First-principles data

Crystal, Symmetry, System, Theory, "Mean lattice thermal conductivity in grains of 50 nm at 300 K by the Boltzmann equation in r2SCAN, with one element's mass changed [W/(m K)]"
Zn2Ge2AsP3, "C2, monoclinic", "temperature: 300, grain: 50, mass of: Zn, mass: 24.3", "Boltzmann equation in r2SCAN+rVV10, with Zn's mass set to 24.3", 7.40
ZnBeSi2N4, "Pc, monoclinic", "temperature: 300, grain: 50, mass of: Zn, mass: 28.0", "Boltzmann equation in r2SCAN, with Zn's mass set to 28", 14.55